First-principles data

Compound  Symmetry  Method  Total energy with respect to the P-421m-ordered phase [meV/atom]
GeSiO4  Cmmm  SevenNet-0+D3(BJ) (machine-learned potential)  -0.444